Simulation summary

Rh₃Cu₂Sb (P3̄m1, #164) by DFT-r2SCAN => elastic constant C11 326 GPa, elastic constant C12 154 GPa, elastic constant C13 126 GPa, elastic constant C33 341 GPa, elastic constant C44 49.0 GPa, elastic constant C14 38.7 GPa
Pd₈Sn₂Te (I4/mmm, #139) by DFT-r2SCAN => average volume per atom 17.0 Å³/atom